Simulation summary

Q: What does r²SCAN+rVV10 give for AlMe2Cl adsorbed on bare Si(100), with buckled dimers (p(2×2)) (undissociated, 0.85 molecules/nm²) (remark: partly dissociated, with a bond stretched by over 18%; at best metastable, as a reacted form is lower in r2SCAN+rVV10)?
A: The net Bader charge on the adsorbate is -0.05 e and the vacuum level shift on adsorption is -0.12 eV.

Q: What does PBEsol on HSE06 geometries give for a vacancy of Si next to interstitial H in 3C-SiC (F-43m) (3C polytype, charge 0, spin 3/2, about C3v symmetry, nucleus: Si with 4 C at 1.85 to 1.89 Å, 1.85 Å from the atom with the most spin, mean of 6 alike) (remark: a state with opposed spins is lower; not HSE06's ground state; the isotropic part lacks core polarization)?
A: The isotropic ²⁹Si hyperfine coupling a is 8.19 MHz and the axial ²⁹Si hyperfine coupling b (A∥ = a + 2b) is 0.09 MHz.

Task: estimate the HSE06 on r²SCAN geometries result for an O atom (bonded to 1 Ga and 3 Zn; 3.64 Å from the defect) at an O vacancy (charge 0; the missing O was bonded to 1 Ga and 2 Zn; nearest metals Zn at 1.7 Å, Ga at 1.9 Å, Zn at 2.5 Å, Zn at 3.3 Å and Ga at 3.8 Å) in amorphous InGaZnO4 with a low mass density of 5.53 g cm⁻³ (remark: such values missed their lab check; a learned potential made the glass; it may ionize in a larger cell).
Answer: quadrupole coupling C_Q of ¹⁷O 2.17 MHz

Task: estimate the transition-state theory with Eckart tunneling on ωB97M-V//ωB97X-D3(BJ) result for the gas-phase insertion MoH2Cp2 + SiCl2 → MoH(SiHCl2)Cp2 (remark: this method missed its lab check on rates; part of the path wasn't followed, so the barrier may be higher; may be far slower at low pressure).
Answer: log10 of the reaction probability per collision (100 °C, high-pressure limit) -8.5, log10 of the reaction probability per collision (200 °C, high-pressure limit) -7.9, log10 of the reaction probability per collision (300 °C, high-pressure limit) -7.4 and log10 of the reaction probability per collision (400 °C, high-pressure limit) -7.1